Simulation summary

GeBrAt [P3m1], neutral At-on-Br antisite, 27-atom cell by HLE17 -> calculated largest spacing between adjacent energy levels near the Fermi level 2.151 eV, calculated occupied-unoccupied gap 2.151 eV
rhombohedral Cu1 Ni2 Ru1 [R3m] by r²SCAN -> atomic volume 11.7 Å^3/atom
trigonal Si1 Ta1 Ti1 [P31m], Sb on the Si site (SbSi) (6-fold site), 1 out of 9 by r²SCAN -> unit-cell parameter a 6.831 angstrom, length of lattice vector c 3.566 angstrom, mean dopant–neighbour distance over the 6 closest atoms 2.614 angstrom, volume change per atom 2.389 %
(10-11)-oriented rhombohedral Al1 Ca4 Ga2 surface [R-3m], 8.7 Å thick layer by WC -> E_vac − E_F 2.06 eV
orthorhombic Cd1 Pb3 Te4 [Cmmm], Li on the Pb site (LiPb) (site 2 of 2), 1 out of 12 by r²SCAN -> substitutional energy -0.33 eV
monoclinic Ba1 Ga1 Ir1 Sr1 [Cm] by PET-OMat-S (machine-learned potential) -> atomic volume 34.6 Å^3/atom
PtGeS2Se [C2/m], neutral S-on-Ge antisite, 30-atom cell by r2SCAN+rVV10 -> average displacement of first-nearest-neighbor atoms away from the defect site 0.098 angstrom, largest displacement magnitude among host-lattice atoms 0.633 angstrom
cubic N1 Zn3 Zr3 [Fd-3m], Si on the Zn site (SiZn) (12-fold site), 1 out of 12 by r²SCAN -> unit-cell parameter a 12.07 angstrom, mean dopant–neighbour distance over the 12 closest atoms 2.841 angstrom, volume change per atom -0.214 %
(001)-oriented orthorhombic I3 In2 Na1 surface [Immm], 21.5 Å thick layer by LDA -> calculated electronic band gap 1.20 eV
Ta2W3S8Se2 [P1] by r2SCAN+D3(BJ) -> density of states N(E) averaged over approximately E_F ± 0.4 eV 0.219 states/eV per atom
WC-type NbN, Li on the Nb site (LiNb), 1 out of 18 by HSE -> substitutional energy 2.83 eV
(11-20)-oriented trigonal C4 Mo2 Si1 Zr1 surface [P3m1], 3.4 Å thick layer by GGA-PBEsol -> specific surface energy 2.04 J/m²
monoclinic Ag2 Al2 S3 Te1 [C2] by evGW0@r2SCAN -> calculated electronic band gap 2.90 eV
orthorhombic Pt1 Si2 Ti1 [Pmn2_1] by MS-B86bl -> density of states N(E) averaged over approximately E_F ± 0.2 eV 0.383 states/eV per atom
hexagonal Ge3 Ir6 Si1 Y1 [P-6m2], neutral Si on the Ge site (SiGe), 33-atom cell, chemical potentials of the pure elements by HSE (remark: doubtful: it includes the strain energy of another functional's geometry) -> E_form -0.83 eV
orthorhombic Al1 Ni2 Pt3 [Cmmm] by GGA-PBEsol -> longitudinal wave velocity of the polycrystalline aggregate 4.824 km/s, aggregate shear-wave velocity V_S 2.426 km/s, Debye temperature derived from elastic moduli 342.6 K
Y2Pd2In [P4/mbm], (100) surface, 15.3 Å film by GGA-PBEsol -> specific surface energy 1.47 J/m²
(100)-oriented orthorhombic F5 Rb2 Ti1 surface [Immm], 10.0 Å thick layer by r2SCAN+D3(BJ) -> EA 1.40 eV
Ti3VC3 [Cmcm] by PET-MAD-S 1.6 (machine-learned potential) -> formation energy per atom -0.88 eV atom⁻¹
(100)-oriented tetragonal Cs2 O4 U1 surface [I4/mmm], 10.9 Å thick layer by HSEsol (remark: doubtful: it includes the strain energy of another functional's geometry) -> specific surface energy 0.51 J/m²
orthorhombic Au2 Ca1 S4 Si1 [I222] by mBJ -> electron effective mass m* 0.36 m₀
NiSn2 [Fm-3m], neutral Sn interstitial, 24-atom cell by HISS (remark: doubtful) -> density of states N(E) averaged over approximately E_F ± 0.4 eV 0.382 states/eV per atom
tetragonal Ba1 Cu1 Ga3 [I4mm], neutral O at an interstitial site (O(i)), 25-atom simulation cell by LDA -> density of states N(E) averaged over approximately E_F ± 0.4 eV 0.420 states/eV per atom
monoclinic C3 Nb1 Si2 [Cm], B on the C site (BC) (next to 2 Nb and 2 Si), 1 out of 15 by r²SCAN -> unit-cell parameter a 5.512 angstrom, unit-cell edge length b 9.867 angstrom, length of lattice vector c 3.133 angstrom, mean dopant–neighbour distance over the 4 closest atoms 2.079 angstrom, volume change per atom 0.961 %